Calculated properties

a collision-limit estimate on ωB97M-V//PBE0-D3(BJ) gives the gas-phase reaction MoCl5(NMe2) → MoCl5 + NMe2 (remark: not checked against measurements; unsure, as CCSD(T) disagrees; spin-contaminated) a log10(k∞,max/s⁻¹) at 200 °C of 7.4, a log10(k∞,max/s⁻¹) at 300 °C of 9.5 and a log10(k∞,max/s⁻¹) at 400 °C of 11.0.
a collision-limit estimate on CCSD(T)//PBE0-D3(BJ) predicts that the gas-phase reaction ScI2 → ScI + I (remark: not checked against measurements; a ground state's spin is unsure; the program warned about an electronic state) has a log10(k∞,max/s⁻¹) at 200 °C of -21.9, a log10(k∞,max/s⁻¹) at 300 °C of -15.5 and a log10(k∞,max/s⁻¹) at 400 °C of -11.0.